compound, space group, system, functional, remark, log₁₀ solubility of Cl (Cl/host atomic ratio) at 100 °C, log₁₀ solubility of Cl (Cl/host atomic ratio) at 400 °C, log₁₀ solubility of Cl (Cl/host atomic ratio) at 800 °C
cubic Au, Fm-3m, "Cl bound to a monovacancy, vacancies in equilibrium, under 1 bar each of HCl and H2, if no compound forms", r2SCAN meta-GGA, not checked against measurements, -30.5, -18.8, -13.3